Relaxed structures from a DFT study of the aqueous cleavage of the Si-O bond of SiF-O at a corner of the prism Si6O9, on the edge between its two triangles, whose other corners bear H (a cluster model of SiO2) by OH⁻; 3 further explicit waters

They can include metastable forms and fragments. Learned potentials proposed many of the starting structures.

The reactants' complex (1 F, 12 H, 13 O and 6 Si atoms, charge -1, singlet), relaxed in B3LYP-D4 in a continuum of water:
32
pbc="F F F"
F -1.742 1.588 1.844
Si -1.321 0.424 0.857
O -0.056 -0.396 1.466
Si 0.331 -2.002 1.356
O 1.268 -2.211 0.038
Si 1.213 -1.935 -1.572
O -0.101 -2.697 -2.197
Si -1.648 -2.199 -2.447
O -2.535 -2.571 -1.126
Si -2.534 -2.269 0.478
O -1.102 -2.767 1.112
O -2.543 -0.631 0.69
O -1.558 -0.559 -2.569
Si -0.454 0.528 -2.036
O 0.935 -0.323 -1.797
O -0.944 1.088 -0.57
O 2.989 1.133 -0.079
O 1.302 1.545 3.428
O -0.17 4.049 -0.077
O 1.784 2.998 1.306
H 1.015 -2.467 2.554
H 2.453 -2.366 -2.203
H -2.234 -2.804 -3.635
H -3.676 -2.904 1.121
H -0.274 1.646 -2.951
H 2.512 1.862 0.444
H 1.496 2.129 2.619
H 0.913 0.744 3.045
H 0.593 3.644 0.462
H -0.661 3.281 -0.404
H 2.316 0.753 -0.663
H 2.433 3.688 1.505

The products' complex (1 F, 12 H, 13 O and 6 Si atoms, charge -1, singlet), relaxed in B3LYP-D4 in a continuum of water:
32
pbc="F F F"
F 0.697 2.989 1.99
Si 0.063 1.767 1.145
O -1.306 1.34 1.962
Si -1.76 0.025 2.827
O -2.751 -0.904 1.92
Si -2.716 -1.922 0.645
O -1.446 -2.953 0.817
Si 0.086 -2.89 0.217
O 1.051 -2.167 1.321
Si 1.05 -0.87 2.311
O -0.375 -0.813 3.128
O 1.098 0.491 1.388
O 0.003 -1.965 -1.131
Si -1.189 -1.056 -1.83
O -2.42 -1.072 -0.725
O -0.696 0.445 -2.148
O -0.15 2.143 -0.358
O 3.062 0.054 -0.794
O 1.901 1.093 -3.128
O 1.593 3.53 -1.828
H -2.439 0.393 4.065
H -3.982 -2.647 0.576
H 0.6 -4.226 -0.067
H 2.186 -0.957 3.222
H -1.616 -1.687 -3.082
H -0.491 1.131 -1.398
H 2.393 0.256 -0.117
H 2.674 0.395 -1.633
H 0.997 0.76 -2.957
H 1.862 2.019 -2.79
H 1.101 4.217 -2.301
H 0.919 3.078 -1.246

An intermediate (1 F, 12 H, 13 O and 6 Si atoms, charge -1, singlet), relaxed in B3LYP-D4 in a continuum of water:
32
pbc="F F F"
F -1.948 1.68 -0.892
Si -1.489 0.028 -1.162
O 0.008 0.594 -1.702
Si 1.507 0.014 -1.947
O 2.359 0.122 -0.545
Si 2.262 -0.415 0.99
O 2.246 -2.058 0.989
Si 0.991 -3.126 0.937
O 0.663 -3.475 -0.621
Si 0.151 -2.587 -1.916
O 1.387 -1.575 -2.35
O -1.086 -1.66 -1.494
O -0.284 -2.334 1.604
Si -0.651 -0.73 1.712
O 0.816 0.046 1.632
O -1.577 -0.243 0.492
O -2.846 -0.088 -2.129
O -2.295 2.81 1.539
O 0.429 2.935 1.969
O 0.734 3.306 -0.809
H 2.214 0.764 -2.982
H 3.378 0.109 1.771
H 1.307 -4.348 1.669
H -0.134 -3.525 -3.004
H -1.299 -0.451 2.991
H -2.936 -0.972 -2.515
H -2.74 2.191 2.138
H -2.231 2.332 0.683
H 0.666 1.991 1.989
H -0.557 2.927 1.913
H 0.276 2.505 -1.123
H 0.681 3.234 0.17
